Relaxed structures from a DFT study of these cases:
- an O vacancy with added S near the interface of amorphous SiO2 on amorphous InGaZnO4
- an O vacancy near the interface of amorphous SiO2 on amorphous InGaZnO4

They can include metastable forms and reference structures, such as a clean host or a free molecule. Learned potentials proposed many of the starting structures, and made any amorphous part.

A periodic cell (Ga20In20O149SSi35Zn20, charge +2), relaxed in r2SCAN:
245
Lattice="11 0 0 0 11 0 0 0 26.3236" pbc="T T T"
O 6.443 4.383 0.111
Si 9.469 10.019 0.146
O 7.802 10.012 0.181
O 6.979 1.732 0.317
O 4.592 2.347 0.521
O 1.548 7.409 0.539
O 10.098 0.464 0.613
Zn 8.954 2.018 0.637
Zn 0.345 5.765 0.561
Ga 6.333 0.065 0.729
S 3.018 2.842 0.735
O 2.231 10.504 0.653
O 9.404 5.922 1.017
In 5.463 5.98 1.096
O 6.752 7.554 1.105
O 10.071 8.907 1.177
In 1.083 0.749 1.719
In 8.669 7.518 2.014
Ga 0.875 8.474 2.048
O 0.858 4.663 2.132
O 8.933 3.16 2.171
O 6.035 10.731 2.462
O 4.353 5.393 2.681
Zn 4.585 9.421 2.844
Ga 10.529 3.616 2.895
Zn 2.604 4.342 2.94
O 2.597 8.429 2.907
O 5.963 2.831 3.112
O 0.624 10.163 3.099
O 0.349 1.967 3.179
O 10.774 7.366 3.169
O 3.48 10.949 3.329
Zn 7.789 2.43 3.526
O 8.092 8.548 3.73
O 3.198 2.75 3.75
Ga 5.556 4.465 3.841
O 7.007 5.622 3.935
Zn 3.565 7.024 3.875
Zn 7.33 10.299 3.906
In 4.92 1.263 4.013
Ga 2.184 9.973 4.151
O 8.543 0.79 4.268
Zn 0.508 5.906 4.265
O 5.071 8.168 4.293
O 10.241 4.409 4.577
O 2.397 5.665 4.58
In 10.613 0.651 4.725
Zn 6.781 7.37 4.946
In 9.854 8.265 4.875
Ga 2.563 2.207 5.348
O 6.057 10.893 5.254
O 1.702 0.582 5.413
O 7.215 3.089 5.547
O 4.797 4.636 5.507
In 8.283 4.896 5.511
O 2.587 9.032 5.676
O 10.655 9.846 5.812
O 8.609 6.922 5.896
O 4.277 1.893 6.036
O 0.218 6.971 6.038
Zn 4.996 9.322 6.008
Ga 3.126 4.976 6.258
In 7.899 1.244 6.419
O 10.078 1.836 6.372
O 1.831 3.558 6.42
Zn 10.839 3.609 6.492
Ga 1.782 7.701 6.647
Ga 5.568 3.471 6.792
O 6.216 7.922 6.933
O 9.445 4.757 7.327
O 2.942 6.456 7.284
In 1.978 10.537 7.3
O 8.174 10.434 7.364
Ga 9.983 6.598 7.5
O 6.645 4.879 7.614
O 4.191 10.123 7.604
O 6.139 1.805 7.677
Zn 10.032 9.851 7.697
Ga 4.508 0.932 7.755
O 3.989 3.976 7.937
Ga 7.515 8.805 7.906
O 2.73 1.294 8.223
O 1.525 8.66 8.231
O 9.234 8.113 8.265
Zn 5.698 6.571 8.382
O 0.307 0.011 8.513
Zn 10.328 1.653 8.485
O 8.476 2.207 8.491
Ga 2.376 3.069 8.478
Ga 7.932 4.004 8.677
O 0.385 6.14 8.723
O 0.523 3.25 8.788
In 2.286 6.942 9.405
O 4.336 7.595 9.432
Ga 6.785 1.461 9.479
O 6.845 9.095 9.604
O 5.003 0.683 9.72
Ga 10.757 4.701 9.67
In 4.75 9.567 9.806
Zn 4.819 4.094 9.905
O 8.93 4.939 9.934
O 6.601 3.3 9.953
Zn 0.897 9.662 10.063
O 3.115 3.034 10.262
O 6.263 6.088 10.41
O 3.452 5.554 10.584
O 2.82 10.107 10.747
O 7.646 0.678 10.883
O 10.276 10.347 10.874
In 3.099 1.119 10.991
In 8.337 9.615 10.973
O 1.372 7.986 11.073
Ga 7.904 5.849 11.246
O 0.524 4.995 11.318
Ga 4.764 6.705 11.328
O 9.736 2.517 11.406
Zn 2.334 4.258 11.547
O 8.926 7.324 11.662
Ga 10.543 0.905 11.868
In 7.72 2.621 11.886
O 1.241 1.62 11.964
O 4.769 8.5 11.986
O 5.671 2.503 12.341
In 0.132 6.918 12.363
Zn 10.546 3.844 12.59
O 7.575 4.633 12.588
In 2.69 8.931 12.73
O 7.584 9.478 12.902
O 3.568 1.095 13.057
O 4.554 5.715 13.057
O 9.9 0.059 13.441
O 2.18 6.873 13.38
Si 5.075 1.52 13.526
O 2.436 4.174 13.468
Ga 5.756 9.181 13.511
O 5.908 0.127 13.635
O 10.191 5.505 13.61
Zn 8.508 7.877 13.581
O 10.404 8.397 13.702
O 1.358 10.179 13.718
Zn 7.882 0.177 13.897
In 5.924 4.206 13.906
Si 3.104 5.629 13.889
In 1.88 2.037 14.001
O 8.194 2.098 14.035
O 10.834 2.699 14.118
Si 10.837 9.894 14.147
O 6.591 7.688 14.351
O 4.072 9.199 14.461
O 5.061 2.513 14.775
Si 9.457 2.565 14.976
Si 9.743 5.461 15.165
O 8.636 6.656 15.384
O 9.075 4.041 15.531
O 6.36 5.258 15.548
O 3.435 5.657 15.469
Si 6.977 6.704 15.597
O 10.425 10.042 15.724
O 2.052 2.014 15.983
Si 4.053 9.669 16.034
O 0.045 5.689 16.073
O 9.745 1.573 16.213
O 5.405 10.535 16.235
O 7.923 10.785 16.335
O 2.754 10.517 16.441
Si 9.528 0.029 16.631
O 4.395 3.728 17.03
Si 3.593 5.105 16.99
O 6.637 7.402 17.007
O 4.195 8.422 17.031
Si 2.466 0.98 17.118
Si 6.542 0.169 17.164
O 6.321 1.762 17.316
O 2.088 4.919 17.587
Si 0.601 5.553 17.572
Si 5.243 7.49 17.83
Si 4.975 2.503 17.875
O 3.8 1.395 17.962
O 4.441 6.1 17.958
O 0.66 7.08 18.13
O 1.29 0.843 18.223
O 9.874 10.808 18.183
O 10.587 4.657 18.481
O 6.583 10.515 18.646
Si 10.919 0.72 19.036
O 10.158 2.133 19.249
O 5.393 3.062 19.349
O 5.73 8.091 19.265
O 2.688 8.265 19.461
Si 1.28 7.468 19.553
Si 10.389 3.645 19.723
Si 5.956 9.611 19.819
O 1.576 6.086 20.321
O 4.461 10.065 20.281
O 0.263 8.401 20.399
O 0.219 0.048 20.473
O 3.196 3.937 20.513
Si 4.797 3.843 20.607
O 0.699 3.633 20.66
O 9.169 4.12 20.712
O 5.314 5.38 20.735
Si 3.415 8.931 20.753
Si 1.859 4.67 20.995
O 6.85 9.699 21.163
Si 0.66 9.719 21.264
O 4.148 7.739 21.606
O 2.249 9.655 21.613
Si 5.11 6.477 21.902
O 5.162 3.035 21.964
Si 8.909 3.896 22.283
O 6.607 6.949 22.274
O 7.718 2.849 22.542
O 1.905 5.005 22.582
O 10.912 9.689 22.68
Si 6.851 10.271 22.688
O 6.14 0.728 22.765
Si 6.239 2.32 22.904
O 10.253 3.391 23.049
O 8.988 7.917 23.049
O 8.515 5.286 23.082
O 8.418 10.502 23.074
O 4.455 5.687 23.193
Si 7.866 6.783 23.231
Si 9.54 9.405 23.429
Si 3.022 5.148 23.712
O 6.177 9.264 23.745
O 3.173 3.599 24.277
O 5.893 2.733 24.455
Si 10.589 3.518 24.621
O 3.005 0.85 24.836
O 2.503 6.211 24.827
O 7.415 6.745 24.819
Si 2.44 2.372 25.018
O 0.826 2.486 24.986
O 2.874 8.999 25.039
O 9.892 9.521 25.004
O 10.822 5.02 25.158
O 9.18 3.139 25.407
In 6.213 8.45 25.573
In 8.485 5.141 25.715
Si 3.246 10.451 25.729
Si 2.78 7.519 25.755
Si 5.967 2.867 26.041
O 4.863 10.308 26.156
O 4.334 7.322 26.288

A periodic cell (Ga20In20O149SSi35Zn20, charge +1, net moment 1 μB), relaxed in r2SCAN:
245
Lattice="11 0 0 0 11 0 0 0 26.3236" pbc="T T T"
O 4.294 7.359 -0.001
O 6.491 4.379 0.132
Si 9.354 10.039 0.1
O 7.202 1.751 0.233
O 7.672 10.006 0.245
O 10.017 0.454 0.336
O 4.834 2.098 0.388
Zn 9.135 2.049 0.557
Zn 0.347 5.809 0.604
O 1.515 7.474 0.565
Ga 6.21 0.27 0.706
S 2.737 2.969 0.801
O 2.305 10.559 0.825
In 5.418 5.941 1.008
O 9.413 5.961 1.029
O 6.723 7.504 1.13
O 10.013 9.004 1.208
In 8.655 7.574 1.977
Ga 0.851 8.675 1.981
O 9.023 3.185 2.124
In 1.949 1.045 2.241
O 0.848 4.815 2.298
O 5.96 10.815 2.462
O 4.383 5.402 2.689
Zn 4.538 9.428 2.746
Ga 10.579 3.609 2.936
O 2.641 8.465 2.9
Zn 2.655 4.358 2.962
O 5.982 2.845 3.142
O 0.716 10.268 3.139
O 10.821 7.487 3.154
O 0.415 2.014 3.302
Zn 7.829 2.418 3.381
O 3.462 10.972 3.442
O 3.09 2.613 3.682
O 8.079 8.554 3.737
Ga 5.606 4.499 3.835
Zn 7.328 10.309 3.819
Zn 3.601 7.036 3.857
O 7.029 5.65 3.973
In 5.005 1.254 4.059
Zn 0.543 5.952 4.135
O 8.532 0.808 4.218
Ga 2.178 9.867 4.221
O 5.079 8.228 4.284
O 10.242 4.452 4.601
O 2.431 5.684 4.594
In 10.614 0.62 4.664
Zn 6.787 7.404 4.934
In 9.856 8.248 4.863
O 6.132 10.894 5.278
Ga 2.553 2.163 5.374
O 1.705 0.541 5.474
O 4.779 4.583 5.483
In 8.304 4.899 5.507
O 7.207 3.109 5.585
O 2.611 8.975 5.734
O 10.61 9.846 5.811
O 8.612 6.929 5.923
O 4.276 1.876 6.023
O 0.22 6.953 6.032
Zn 5.023 9.331 6.008
O 10.073 1.818 6.343
Ga 3.129 4.968 6.256
In 7.893 1.229 6.368
O 1.838 3.542 6.413
Zn 10.83 3.606 6.416
Ga 1.768 7.655 6.68
Ga 5.601 3.483 6.79
O 6.224 7.935 6.944
O 9.449 4.749 7.346
O 2.939 6.42 7.323
In 1.996 10.519 7.335
Ga 9.975 6.604 7.487
O 8.157 10.481 7.452
O 6.635 4.901 7.643
O 4.212 10.129 7.607
O 6.144 1.808 7.673
Zn 10.024 9.872 7.69
Ga 4.519 0.94 7.767
O 4.002 3.956 7.937
Ga 7.525 8.815 7.916
O 2.745 1.291 8.247
O 9.242 8.125 8.276
O 1.534 8.647 8.257
Zn 10.339 1.661 8.424
Zn 5.705 6.583 8.393
O 0.313 0.01 8.524
O 8.487 2.216 8.489
Ga 2.383 3.069 8.48
Ga 7.949 4.012 8.667
O 0.378 6.155 8.731
O 0.538 3.246 8.8
In 2.288 6.931 9.426
O 4.339 7.597 9.448
Ga 6.828 1.455 9.452
O 6.848 9.064 9.624
O 5.026 0.68 9.728
Ga 10.761 4.7 9.659
In 4.761 9.57 9.809
Zn 4.834 4.087 9.895
O 8.935 4.933 9.95
O 6.617 3.293 9.955
Zn 0.895 9.654 10.061
O 3.127 3.037 10.27
O 6.266 6.086 10.427
O 3.458 5.551 10.596
O 2.825 10.107 10.751
O 7.659 0.675 10.882
O 10.284 10.333 10.893
In 3.106 1.12 10.986
In 8.341 9.614 10.972
O 1.377 7.989 11.088
O 0.528 4.995 11.315
Ga 7.909 5.846 11.252
Ga 4.769 6.707 11.335
O 9.737 2.516 11.421
Zn 2.337 4.253 11.552
O 8.931 7.32 11.674
Ga 10.545 0.904 11.863
In 7.718 2.625 11.873
O 1.246 1.615 11.97
O 4.769 8.5 12.001
O 5.674 2.506 12.347
In 0.13 6.917 12.364
Zn 10.553 3.843 12.591
O 7.582 4.632 12.598
In 2.688 8.935 12.734
O 7.584 9.481 12.905
O 3.57 1.095 13.058
O 4.559 5.714 13.064
O 9.903 0.066 13.446
O 2.182 6.872 13.383
Si 5.076 1.523 13.529
O 2.439 4.171 13.476
Ga 5.755 9.186 13.519
O 5.91 0.13 13.639
O 10.202 5.504 13.615
Zn 8.51 7.883 13.585
O 10.407 8.4 13.707
O 1.359 10.183 13.736
Zn 7.886 0.188 13.886
In 5.93 4.205 13.911
Si 3.107 5.629 13.892
In 1.879 2.026 14.01
O 8.195 2.108 14.041
O 10.839 2.703 14.126
Si 10.834 9.899 14.154
O 6.59 7.695 14.361
O 4.067 9.208 14.469
O 5.057 2.515 14.778
Si 9.461 2.57 14.981
Si 9.753 5.469 15.171
O 8.639 6.66 15.382
O 9.09 4.048 15.542
O 3.441 5.668 15.47
O 6.366 5.261 15.552
Si 6.98 6.708 15.603
O 10.409 10.044 15.728
O 2.023 1.99 15.997
Si 4.047 9.672 16.045
O 0.052 5.721 16.077
O 9.741 1.575 16.219
O 5.393 10.547 16.238
O 7.91 10.795 16.346
O 2.746 10.507 16.469
Si 9.516 0.033 16.639
O 4.379 3.727 17.016
Si 3.598 5.115 16.99
O 6.646 7.406 17.015
O 4.201 8.419 17.033
Si 2.447 0.97 17.144
Si 6.527 0.178 17.173
O 6.303 1.771 17.321
O 2.096 4.946 17.588
Si 0.599 5.553 17.579
Si 5.25 7.493 17.838
Si 4.959 2.514 17.882
O 3.784 1.405 17.974
O 4.458 6.098 17.955
O 0.616 7.055 18.194
O 9.862 10.8 18.188
O 1.278 0.828 18.259
O 10.6 4.604 18.436
O 6.558 10.522 18.651
Si 10.898 0.701 19.067
O 10.137 2.115 19.271
O 5.381 3.095 19.34
O 5.723 8.098 19.271
O 2.64 8.262 19.477
Si 1.25 7.441 19.615
Si 10.393 3.637 19.712
Si 5.925 9.621 19.829
O 4.418 10.068 20.255
O 1.58 6.066 20.382
O 0.166 0.012 20.5
O 3.193 3.909 20.547
O 0.237 8.368 20.47
O 0.708 3.609 20.637
Si 4.796 3.86 20.619
O 9.187 4.19 20.663
O 5.267 5.412 20.728
Si 3.375 8.944 20.759
Si 1.855 4.635 21.043
O 6.804 9.722 21.17
Si 0.624 9.703 21.321
O 4.1 7.757 21.612
O 2.22 9.676 21.625
Si 5.06 6.493 21.912
O 5.219 3.06 21.955
Si 8.908 3.937 22.233
O 6.542 6.985 22.278
O 7.798 2.791 22.398
O 1.899 4.929 22.636
O 10.899 9.665 22.75
Si 6.84 10.286 22.703
O 6.148 0.752 22.783
Si 6.321 2.344 22.875
O 8.949 7.887 22.919
O 10.277 3.538 22.996
O 8.403 5.278 23.035
O 8.422 10.493 23.035
O 4.42 5.694 23.195
Si 7.813 6.791 23.213
Si 9.485 9.345 23.42
Si 3.013 5.144 23.769
O 6.183 9.28 23.763
O 6.095 2.857 24.398
O 3.231 3.635 24.398
Si 10.636 3.617 24.569
O 0.842 2.539 24.82
O 2.491 6.264 24.831
O 7.423 6.787 24.815
O 2.947 0.86 24.912
O 9.672 9.297 25.017
Si 2.428 2.396 25.086
O 2.799 9.059 25.105
O 10.898 5.092 25.171
O 9.223 3.243 25.347
In 6.254 8.541 25.639
In 8.48 5.18 25.731
Si 2.747 7.565 25.779
Si 3.216 10.488 25.821
Si 6.089 2.835 26.004
O 4.845 10.28 26.187

A periodic cell (Ga20In20O149SSi35Zn20, charge +1, net moment 1 μB), relaxed in r2SCAN:
245
Lattice="11 0 0 0 11 0 0 0 26.3236" pbc="T T T"
O 4.579 2.595 0.122
O 6.565 4.41 0.105
Si 9.432 10.031 0.112
O 7.751 9.918 0.224
O 7.012 1.756 0.365
O 9.958 0.474 0.465
Zn 9.064 2.082 0.558
S 1.704 2.953 0.58
Zn 0.336 5.802 0.632
O 1.54 7.463 0.575
Ga 6.4 0.087 0.775
O 2.41 10.574 0.872
In 5.449 5.924 1.022
O 9.404 5.958 1.087
O 6.73 7.505 1.121
O 10.072 8.967 1.19
In 8.659 7.59 1.99
Ga 0.857 8.647 2.016
In 1.857 1.051 2.235
O 9.003 3.145 2.178
O 0.775 4.887 2.401
O 5.991 10.764 2.512
O 4.334 5.349 2.637
Zn 4.503 9.424 2.747
Zn 2.592 4.329 2.873
O 2.613 8.461 2.919
Ga 10.536 3.616 3.003
O 5.947 2.815 3.12
O 0.704 10.295 3.13
O 10.804 7.515 3.197
Zn 7.797 2.413 3.444
O 3.45 10.967 3.445
O 0.427 2.071 3.472
O 3.074 2.589 3.565
Ga 5.553 4.469 3.814
O 8.063 8.539 3.753
Zn 3.567 7.016 3.856
Zn 7.306 10.278 3.922
O 6.972 5.629 3.971
In 4.993 1.227 4.068
Zn 0.514 5.957 4.175
Ga 2.158 9.888 4.235
O 8.504 0.787 4.269
O 5.048 8.201 4.273
O 2.414 5.67 4.589
In 10.583 0.607 4.708
O 10.174 4.468 4.65
Zn 6.748 7.385 4.929
In 9.824 8.242 4.901
Ga 2.497 2.172 5.276
O 6.075 10.873 5.324
O 1.697 0.527 5.472
O 4.744 4.568 5.466
In 8.241 4.903 5.535
O 7.177 3.087 5.567
O 2.6 8.964 5.734
O 10.632 9.824 5.837
O 8.567 6.929 5.944
O 4.216 1.887 5.987
Zn 4.958 9.295 6.012
O 0.19 6.941 6.055
Ga 3.093 4.957 6.244
In 7.877 1.234 6.409
O 10.049 1.805 6.385
O 1.807 3.523 6.374
Zn 10.794 3.599 6.423
Ga 1.746 7.652 6.682
Ga 5.558 3.474 6.775
O 6.186 7.924 6.947
O 2.908 6.407 7.322
In 1.961 10.515 7.338
O 9.408 4.742 7.367
O 8.152 10.446 7.413
Ga 9.948 6.589 7.51
O 6.609 4.888 7.62
O 4.176 10.121 7.614
Ga 4.479 0.933 7.732
O 6.096 1.81 7.664
Zn 10.01 9.851 7.714
O 3.967 3.95 7.92
Ga 7.497 8.802 7.909
O 2.719 1.278 8.25
O 9.212 8.111 8.294
O 1.508 8.641 8.258
Zn 10.306 1.652 8.45
Zn 5.684 6.574 8.39
O 0.287 0.003 8.544
O 8.441 2.203 8.496
Ga 2.352 3.055 8.457
Ga 7.92 4.01 8.669
O 0.355 6.147 8.744
O 0.51 3.242 8.78
In 2.271 6.921 9.424
O 4.319 7.593 9.446
Ga 6.769 1.466 9.464
O 6.826 9.085 9.614
O 4.993 0.682 9.722
Ga 10.742 4.687 9.664
In 4.737 9.57 9.8
O 6.578 3.305 9.948
Zn 4.793 4.08 9.882
O 8.916 4.911 9.961
Zn 0.88 9.648 10.073
O 3.091 3.034 10.254
O 6.271 6.109 10.413
O 3.457 5.544 10.591
O 2.809 10.103 10.754
O 7.632 0.685 10.876
O 10.268 10.33 10.906
In 3.089 1.117 10.975
In 8.319 9.629 10.965
O 1.371 7.981 11.087
O 0.519 4.987 11.313
Ga 7.903 5.85 11.252
Ga 4.766 6.708 11.325
O 9.735 2.509 11.417
Zn 2.328 4.25 11.548
O 8.932 7.318 11.672
Ga 10.542 0.899 11.876
In 7.717 2.627 11.872
O 1.24 1.613 11.972
O 4.767 8.502 11.996
O 5.674 2.506 12.341
In 0.126 6.914 12.362
Zn 10.549 3.839 12.592
O 7.577 4.632 12.594
In 2.691 8.931 12.734
O 7.586 9.489 12.905
O 3.57 1.095 13.046
O 4.564 5.715 13.052
O 2.186 6.871 13.382
O 9.903 0.065 13.459
Si 5.075 1.522 13.52
O 2.444 4.172 13.47
Ga 5.758 9.186 13.512
O 5.911 0.132 13.639
O 10.209 5.501 13.618
Zn 8.514 7.888 13.576
O 10.411 8.399 13.708
O 1.363 10.181 13.73
Zn 7.885 0.191 13.91
In 5.928 4.205 13.909
Si 3.115 5.628 13.885
In 1.888 2.03 14.008
O 8.202 2.116 14.044
O 10.846 2.703 14.123
Si 10.841 9.896 14.155
O 6.597 7.686 14.342
O 4.076 9.208 14.469
O 5.053 2.515 14.77
Si 9.47 2.575 14.983
Si 9.766 5.475 15.176
O 8.649 6.664 15.379
O 6.38 5.259 15.546
O 3.465 5.662 15.459
O 9.108 4.053 15.551
Si 6.99 6.708 15.59
O 10.432 10.041 15.733
O 2.054 2.011 15.992
Si 4.061 9.677 16.043
O 0.066 5.739 16.079
O 9.757 1.578 16.216
O 5.415 10.54 16.238
O 7.93 10.797 16.326
O 2.768 10.527 16.462
Si 9.536 0.034 16.634
O 4.416 3.731 17.017
Si 3.624 5.112 16.982
O 6.652 7.417 16.995
O 4.205 8.425 17.035
Si 2.472 0.99 17.14
Si 6.552 0.175 17.166
O 6.326 1.767 17.317
O 2.122 4.939 17.573
Si 0.628 5.551 17.574
Si 5.263 7.499 17.829
Si 4.99 2.52 17.887
O 4.478 6.1 17.947
O 3.806 1.419 17.98
O 1.292 0.844 18.24
O 0.657 7.041 18.213
O 9.875 10.809 18.183
O 10.638 4.594 18.426
O 6.602 10.517 18.642
Si 10.917 0.712 19.055
O 10.155 2.122 19.271
O 5.432 3.105 19.34
O 5.75 8.096 19.259
O 2.678 8.246 19.483
Si 1.287 7.427 19.636
Si 10.437 3.639 19.711
Si 5.96 9.617 19.817
O 4.455 10.077 20.23
O 1.603 6.065 20.434
O 0.195 0.019 20.479
O 3.235 3.92 20.498
O 0.274 8.373 20.469
O 0.752 3.596 20.634
Si 4.834 3.878 20.611
O 9.246 4.221 20.659
O 5.298 5.432 20.737
Si 3.411 8.959 20.748
Si 1.903 4.615 21.052
O 6.84 9.701 21.16
Si 0.661 9.718 21.302
O 4.146 7.79 21.612
O 2.257 9.699 21.605
Si 5.1 6.524 21.914
O 5.246 3.09 21.961
Si 8.95 3.95 22.222
O 7.838 2.796 22.33
O 6.586 7.026 22.262
O 6.18 0.756 22.707
O 1.994 4.849 22.65
O 10.932 9.694 22.726
Si 6.859 10.284 22.686
Si 6.375 2.341 22.821
O 9.001 7.903 22.943
O 10.291 3.548 23.021
O 8.419 5.29 23.005
O 8.434 10.49 23.05
O 4.465 5.756 23.213
Si 7.856 6.805 23.192
Si 9.533 9.371 23.417
Si 3.067 5.176 23.793
O 6.169 9.319 23.765
O 6.205 2.803 24.37
O 3.374 3.758 24.538
Si 10.618 3.598 24.612
O 2.46 6.326 24.777
O 7.453 6.803 24.793
O 0.824 2.547 24.863
O 3.224 0.904 25.03
O 9.786 9.37 25.007
O 2.869 9.084 25.144
O 10.781 5.122 25.197
O 9.155 3.237 25.347
Si 3.215 2.473 25.505
In 6.238 8.472 25.594
In 8.539 5.224 25.724
Si 2.76 7.572 25.777
Si 3.325 10.488 25.881
Si 6.097 2.902 25.96
O 4.314 7.312 26.292
O 4.944 10.242 26.276

A periodic cell (Ga20In20O149SSi35Zn20), relaxed in r2SCAN:
245
Lattice="11 0 0 0 11 0 0 0 26.3236" pbc="T T T"
O 7.065 4.455 0.065
Si 9.295 10.065 0.141
O 4.645 10.211 0.076
O 7.624 10.051 0.176
O 6.679 1.853 0.31
O 4.706 3.889 0.291
O 9.843 0.536 0.609
Zn 8.721 2.171 0.603
Zn 0.492 5.651 0.605
O 1.649 7.275 0.565
Ga 6.156 0.15 0.711
O 1.878 10.156 0.652
S 2.486 2.309 0.883
O 9.606 5.988 0.948
In 5.507 5.727 0.98
O 6.746 7.414 1.148
O 9.989 8.991 1.14
In 0.774 0.721 1.621
Ga 1.005 8.583 1.904
In 8.711 7.495 1.952
O 8.989 3.193 2.196
O 0.938 4.75 2.335
Zn 2.791 4.048 2.405
O 6.052 10.815 2.479
O 4.295 5.431 2.691
Zn 4.596 9.465 2.792
O 2.691 8.506 2.856
Ga 10.584 3.604 2.966
O 5.992 2.872 3.141
O 10.896 7.449 3.087
O 0.615 10.187 3.108
O 0.348 1.968 3.285
O 3.539 10.991 3.397
Zn 7.816 2.485 3.537
O 8.148 8.559 3.671
O 3.322 2.913 3.825
Zn 3.645 7.039 3.762
Ga 5.472 4.489 3.852
Zn 7.377 10.309 3.857
In 4.976 1.293 4.038
O 6.97 5.609 3.951
Zn 0.675 5.921 4.073
Ga 2.202 10.016 4.116
O 8.548 0.828 4.266
O 5.124 8.242 4.284
O 10.271 4.493 4.596
In 10.616 0.666 4.76
In 9.931 8.238 4.8
O 2.407 6.12 4.916
Zn 6.815 7.406 4.868
Ga 2.569 2.245 5.312
O 6.154 10.932 5.283
O 1.71 0.623 5.436
In 8.291 4.941 5.49
O 7.232 3.117 5.602
O 4.81 4.68 5.558
O 2.57 9.078 5.66
O 10.569 9.865 5.804
O 8.592 6.975 5.865
Zn 5.034 9.356 5.978
O 4.272 1.899 6.052
O 0.191 7.004 6.068
Ga 3.151 5.014 6.3
In 7.869 1.215 6.392
O 10.063 1.882 6.387
O 1.847 3.594 6.423
Zn 10.837 3.667 6.438
Ga 1.889 7.58 6.495
Ga 5.593 3.485 6.799
O 6.205 7.946 6.95
O 9.427 4.789 7.342
In 1.994 10.499 7.272
O 3.019 6.445 7.425
Ga 10.001 6.635 7.496
O 8.162 10.491 7.504
O 4.228 10.137 7.596
O 6.145 1.812 7.691
O 6.62 4.901 7.668
Zn 10.032 9.83 7.683
Ga 4.506 0.954 7.753
Ga 7.509 8.814 7.906
O 4.009 3.937 7.968
O 1.544 8.623 8.165
O 2.731 1.268 8.275
Zn 5.641 6.593 8.345
O 9.216 8.117 8.301
Zn 10.339 1.654 8.419
O 0.316 -0.001 8.492
O 8.486 2.221 8.526
Ga 2.379 3.058 8.474
Ga 7.947 4.021 8.662
O 0.533 3.243 8.808
O 0.361 6.149 8.759
In 2.271 6.971 9.389
Ga 6.83 1.459 9.468
O 4.346 7.619 9.489
O 6.837 9.073 9.621
O 5.029 0.693 9.738
Ga 10.756 4.692 9.674
In 4.757 9.592 9.777
Zn 4.829 4.113 9.885
O 6.612 3.299 9.971
O 8.928 4.91 9.974
Zn 0.911 9.653 9.994
O 3.118 3.049 10.279
O 6.251 6.079 10.435
O 3.439 5.578 10.594
O 2.824 10.109 10.746
O 7.663 0.686 10.918
In 8.353 9.606 10.924
O 10.293 10.327 10.865
In 3.108 1.123 10.957
O 1.363 8.005 11.081
Ga 7.895 5.856 11.244
O 0.518 4.989 11.334
Ga 4.753 6.732 11.316
O 9.749 2.522 11.434
Zn 2.341 4.28 11.546
O 8.935 7.318 11.666
Ga 10.548 0.897 11.83
In 7.727 2.68 11.847
O 1.247 1.598 11.962
O 4.751 8.506 12.033
In 0.121 6.917 12.346
O 5.697 2.515 12.37
Zn 10.567 3.838 12.614
O 7.58 4.662 12.617
In 2.68 8.941 12.719
O 7.562 9.473 12.851
O 3.583 1.102 13.041
O 4.549 5.724 13.074
O 9.909 0.062 13.418
O 2.169 6.881 13.391
Si 5.081 1.53 13.537
O 2.43 4.182 13.478
Ga 5.745 9.192 13.527
O 10.201 5.504 13.626
Zn 8.5 7.894 13.565
O 5.908 0.131 13.663
Zn 7.889 0.22 13.698
O 10.394 8.397 13.698
O 1.357 10.172 13.753
In 5.918 4.218 13.908
Si 3.098 5.639 13.894
In 1.886 2.026 13.98
O 8.2 2.109 14.028
O 10.845 2.691 14.149
Si 10.824 9.894 14.144
O 6.616 7.725 14.383
O 4.067 9.206 14.505
O 5.051 2.522 14.787
Si 9.455 2.552 14.985
Si 9.748 5.459 15.176
O 8.642 6.651 15.409
O 9.089 4.034 15.548
O 3.427 5.679 15.479
O 6.351 5.283 15.553
Si 6.987 6.72 15.615
O 10.379 10.034 15.713
O 2.088 2.016 15.961
O 0.051 5.707 16.086
Si 4.046 9.676 16.073
O 9.708 1.551 16.226
O 5.388 10.552 16.282
O 2.743 10.517 16.493
O 7.904 10.74 16.48
Si 9.505 0.007 16.658
O 4.385 3.741 17.024
Si 3.603 5.13 16.997
O 6.646 7.418 17.029
Si 2.471 1.004 17.122
O 4.193 8.437 17.089
Si 6.515 0.171 17.235
O 6.319 1.774 17.34
O 2.104 4.976 17.612
Si 0.59 5.533 17.585
Si 4.974 2.526 17.878
Si 5.257 7.5 17.863
O 3.799 1.419 17.977
O 4.474 6.099 17.969
O 1.282 0.934 18.217
O 0.553 7.02 18.239
O 9.934 10.765 18.19
O 10.617 4.543 18.424
O 6.465 10.556 18.738
Si 10.934 0.717 19.046
O 10.091 2.08 19.285
O 5.392 3.104 19.341
O 5.735 8.085 19.307
O 2.599 8.105 19.572
Si 10.4 3.596 19.711
Si 1.142 7.4 19.679
Si 5.862 9.607 19.89
O 4.332 9.963 20.312
O 3.195 4.101 20.395
O 0.3 0.05 20.466
O 1.316 6.043 20.527
O 0.16 8.419 20.462
O 0.736 3.512 20.612
Si 4.774 3.876 20.596
O 9.207 4.198 20.651
O 5.389 5.366 20.806
Si 3.34 8.807 20.838
Si 1.818 4.608 21.038
Si 0.624 9.726 21.315
O 6.702 9.735 21.259
O 4.082 7.631 21.696
O 2.191 9.548 21.702
O 5.024 3.002 21.934
Si 5.079 6.396 22.014
Si 8.877 3.971 22.213
O 7.618 2.986 22.36
O 6.522 6.981 22.416
O 1.949 4.76 22.637
O 10.854 9.814 22.713
O 6.092 0.824 22.837
Si 6.762 10.35 22.774
Si 6.19 2.426 22.887
O 8.947 8.029 22.909
O 10.195 3.405 22.956
O 8.559 5.381 23.02
O 8.351 10.605 23.033
O 4.44 5.51 23.243
Si 7.883 6.867 23.234
Si 9.455 9.501 23.404
Si 3.037 4.902 23.81
O 6.142 9.377 23.889
O 5.969 2.964 24.394
O 3.117 3.377 24.416
Si 10.596 3.332 24.525
O 0.763 2.216 24.685
O 7.599 6.874 24.837
O 2.87 0.6 24.897
O 2.513 6.023 24.864
O 2.861 8.823 25.031
O 9.721 9.572 24.991
Si 2.329 2.14 25.111
O 10.952 4.795 25.172
O 9.186 3.019 25.283
In 8.787 5.215 25.587
Si 2.846 7.348 25.747
In 6.218 8.4 25.67
Si 3.056 10.246 25.834
Si 6.031 3.245 25.981
O 4.412 7.194 26.218
